Calculated properties

| Crystal | Case | Functional | Remark | Result |
|---|---|---|---|---|
| CH3CCH adspecies on the Al termination of NiAl(100) | - | detailed balance with unit sticking on r²SCAN+rVV10//rev-vdW-DF2 | the same calculation in rev-vdW-DF2 missed its lab check on binding energies | lg(k_des/s⁻¹) at T = 200 °C -13.5; lg(k_des/s⁻¹) at T = 300 °C -8.0; lg(k_des/s⁻¹) at T = 400 °C -4.3 |
| diffusion of the pair of substitutional Mg and a vacancy on Al sites along the Σ5 (310)[001] symmetric tilt grain boundary in CsCl-type IrAl | - | DFT (r2SCAN) | not checked against measurements | segregation energy of the defect from the IrAl lattice interior (negative = trapped at the boundary) 0.11 eV |
| pristine aluminum (111) substrate | Cl atom (bonded to Mo, and to Al of the surface; one of 4 alike) of intact adsorbed MoCl5, coverage = 0.91/nm2 | r²SCAN ΔSCF on r²SCAN+rVV10 geometries | not checked against measurements; may be in another magnetic state | Cl 2p3/2 binding energy shift relative to Cl bonded to H in gas-phase HCl (work function of the adsorbate-free surface added) -5.77 eV; Cl 2p3/2 BE shift, initial-state part (adsorbate-free surface WF added, reference: Cl bonded to H in gas-phase HCl) -0.55 eV; electronic relaxation part of the work-function-corrected chlorine 2p3/2 XPS shift vs. Cl attached to H in HCl vapour (Φ of the adsorbate-free surface added) -5.22 eV |
| bond scission in SiI2* yielding SiI* + I* on hexagonal MoSi2(10-11) terminated by Si atoms | - | RPBE//rev-vdW-DF2 | not checked against measurements; the surface itself rearranges | ΔEr (each adsorbed species calculated separately) -0.61 eV |